Simulation summary

According to r2SCAN+rVV10, the etch step ClF3(g) → ClF2 (on 1 Si) + F (on 1 Si) (ClF3 breaking its Cl-F bond) on clean Si(111)-(2×2) adatom–rest-atom surface (1.54 nm^2 surface supercell) has a ZPE correction to the reaction energy (separated reactants → product) of 0.04 eV.